CoNiPt2Se8 (space group P1) by PET-OMat-S (machine-learned potential) (remark: doubtful: it includes the strain energy of another functional's geometry) -> energy of mixing from CoPtSe4 and NiPtSe4 in the P1 structure -4.104 meV/atom